Calculated properties

Calculations on Cd3Cr2Si4O14 (C2) with PBE+U yield a largest on-site spin moment of 2.890 μB.

Calculations on Ba2ZrTiO6 (P4mm) (-1% biaxial strain in the (110) plane) with DFT (PBEsol) yield a lowest zone-center optical phonon frequency (negative if imaginary) of 90.24 cm^-1.

Calculations on a sheet of WMoSe4 (+3% biaxial strain in its plane) with rSCAN yield a directional harmonic mean hole mass ⟨1/mh*⟩⁻¹ of 2.016 m_0, a total energy per atom referenced to zero strain of 24.39 meV per atom and an average in-plane stress (tensile positive) of 4.009 N/m.

With MACE-MPA-0 (machine-learned potential), we obtain for germanium monosulfide (GeS) (P63/mmc) (remark: doubtful: it includes the strain energy of another functional's geometry) a relative energy (rocksalt phase = 0) of 53.21 meV per atom.

With DFT (PBEsol), we obtain for SrTiZn6Ge3 (P-6) a DOS near EF (about ±0.4 eV) of 0.355 states/eV per atom.

With PET-MAD-S 1.6 (machine-learned potential), we obtain for Li2AgAl (F-43m) a heat of formation of -0.2 eV/atom.

Calculations on antifluorite potassium sulfide with PBE+D3(BJ) yield a theoretical band gap of 2.5 eV.

With DFT (PBEsol), we obtain for Hf2Zr3Ga (P-6m2) a V/N of 21 Å³ per atom.